Simulation summary

1. ordered InAs0.6Sb0.4(100) surface (No. 119), 4.4 Å thin film: LDA (remark: doubtful: it includes the strain energy of another functional's geometry) surface energy 0.5 J/m2
2. L12 TiZn3(111) surface (No. 221), 4.5 Å thin film: LDA (VWN) (remark: doubtful: it includes the strain energy of another functional's geometry) surface energy 1.6 J/m2
3. TaWMo2Si8 (Cmm2), (010) surface, 7.9 Å film: PET-OMat-S (machine-learned potential) surface energy 2.1 J/m2
4. SiCO4 (C2221), (110) surface, 4.4 Å film: MACE-MPA-0 (machine-learned potential) surface energy 0.6 J/m2
5. Cs2O (R-3m), (11-20) surface, 10.7 Å film: PBE surface energy 0.1 J/m2
6. GaAlP2 (P-4m2), (100) surface, 9.7 Å film: PBEsol+D3 (remark: doubtful: it includes the strain energy of another functional's geometry) surface energy 1.1 J/m2
7. LiGe(001) surface (No. 141), 11.4 Å thin film: PBE (remark: doubtful: it includes the strain energy of another functional's geometry) surface energy 0.4 J/m2
8. α-quartz SiO2 (P3121), (0001) surface, 9.2 Å film: PBEsol (remark: doubtful: it includes the strain energy of another functional's geometry) surface energy 2.3 J/m2; vs expt.: SiO2 (quartz, P3121): mean surface energy 0.78 J/m² (powder)
9. WGeSi(001) surface (No. 12), 6.1 Å thin film: PET-MAD-S 1.6 (machine-learned potential) surface energy 1.4 J/m2
10. NaCl-type YSe(001) surface, 14.2 Å thin film: r2SCAN (remark: doubtful: it includes the strain energy of another functional's geometry) surface energy 0.4 J/m2
11. Pt2Rh(0001) surface (No. 164), 20.4 Å thin film: PET-OMat-S (machine-learned potential) surface energy 1.3 J/m2
12. CoPd(11-20) surface (No. 166), 9.4 Å thin film: PBE surface energy 1.7 J/m2
13. LaBiAl2O6(100) surface (No. 121), 5.4 Å thin film: PET-MAD-S 1.6 (machine-learned potential) surface energy 1.2 J/m2
14. Si2GeC(010) surface (No. 8), 3.4 Å thin film: PET-OMAD-S (machine-learned potential) surface energy 0.8 J/m2
15. Hf3Ge2(100) surface (No. 127), 10.6 Å thin film: PBE (remark: doubtful: it includes the strain energy of another functional's geometry) surface energy 2.2 J/m2
16. Hf4CN(100) surface (No. 65), 11.3 Å thin film: PBEsol surface energy 2.6 J/m2
17. Ni (Fm-3m), (111) surface, 6.1 Å film: MEAM (force field) surface energy 1.6 J/m2; vs expt.: Ni (Fm-3m): mean surface energy 2.28 J/m²
18. CdMnTe2(100) surface (No. 31), 6.9 Å thin film: PBE (remark: not the ground state) surface energy 0.3 J/m2
19. Fe2CoNi3(100) surface (No. 5), 6.1 Å thin film: MEAM (force field) surface energy 1.9 J/m2
20. TaMo3N4 (C2/m), (010) surface, 4.3 Å film: PBEsol surface energy 2.8 J/m2
21. Au(110) surface, 22.9 Å thin film: PBE (remark: doubtful: it includes the strain energy of another functional's geometry) surface energy 0.9 J/m2; vs expt.: Au (Fm-3m): mean surface energy 1.4 J/m² (solid-vapor)
22. InBi (P4/nmm), (100) surface, 9.8 Å film: PBEsol surface energy 0.5 J/m2
23. half-Heusler NiMnSb(110) surface, 8.2 Å thin film: r2SCAN (remark: doubtful: it includes the strain energy of another functional's geometry) surface energy 1.3 J/m2
24. hcp Y(11-20) surface, 9.0 Å thin film: PBE (remark: doubtful: it includes the strain energy of another functional's geometry) surface energy 1.0 J/m2